SiO2 on the (001) surface of Si0.75Ge0.25 constrained in plane to the silicon lattice, Si atom (bonded to 3 O at 1.61 to 1.65 Å and 1 Si at 2.52 Å; 1.3 Å from the defect's centre; 5.6 Å into the amorphous SiO2 from the other interface) at an O vacancy (charge 0; 5.6 Å into the amorphous SiO2 from the interface) in a stack; r²SCAN ΔSCF on HSE06 geometries (remark: atoms' shifts narrowly missed their lab check; one small model of the interface; the alloy is an ordered stand-in; the frozen core made Si's shifts 12% too large in test molecules); defect-induced shift in the Si 2p binding energy of the same atom -0.68 eV
loss of one Cl atom from adsorbed SiCl2N(CH3)2 to the Co/Si-terminated CoSi2(110) surface, leaving SiClN(CH3)2* and Cl*; harmonic transition-state theory on r²SCAN+rVV10//rev-vdW-DF2 (remark: the same calculation in rev-vdW-DF2 missed its lab check on barriers); log10(k_1/s⁻¹), forward step, T = 200 °C 10.0; log10(k_1/s⁻¹), forward step, T = 300 °C 10.7; log10(k_1/s⁻¹), forward step, T = 400 °C 11.2; log10 of the reverse rate constant in s⁻¹ at 300 °C, per site at unit coverages 11.1